| crystal | symmetry | system | functional | remark | result |
|---|---|---|---|---|---|
| α-quartz SiO2 | P3_221, no. 154 | C-for-O substitution adjacent to a Ga-for-Si substitution (C_O–Ga_Si), charge -1, spin 1, about C1 symmetry, nucleus: O with 2 Si at 1.61 to 1.62 Å, 3.1 Å from the atom with the most spin | PBEsol on HSE06 geometries | - | Fermi contact hyperfine coupling a_iso of ¹⁷O -2.70 MHz; ¹⁷O dipolar hyperfine coupling T (A∥ = a_iso + 2T) -1.48 MHz; ¹⁷O CQ -5.27 MHz; site spin magnetisation (Voronoi-cell integration) 0.023 electrons |
| β-Si3N4 | - | Ta in an interstitial position (Ta_i), charge +2, spin 3/2, about S6 symmetry, nucleus: Si with 4 N at 1.72 to 1.79 Å, 3.47 Å from the atom with the most spin, mean of 6 alike | r²SCAN on HSE06 geometries | - | site spin magnetisation (Voronoi-cell integration) 0.008 electrons |
| reaction CH3OO(g) → O2(g) + CH3(g) | - | parent molecule: methylperoxyl radical | ωB97M-V//ωB97X-D3(BJ) | not checked against measurements | bond cleavage energy at 0 K 1.35 eV |
| W(110)/a-Al2O3/W(110) stack | - | interface #1 | r2SCAN | one small model of the interface; the same calculation in HSE06 failed its lab check on electron barriers | hole barrier height from the Fermi level to the oxide VBM 3.23 eV |